Within DSH, AlGa3N4 (No. 25) is found to have a calculated widest gap in the density of states around E_F of 4.127 eV and a calculated energy gap between occupied and unoccupied states of 4.127 eV. Experimentally, Al0.25Ga0.75N (alloy) has an optical gap of 4.2 eV (film, nanostructure, 10 K, approximate absorption edge, waveguide layer in GaN quantum dot heterostructure, photoluminescence excitation).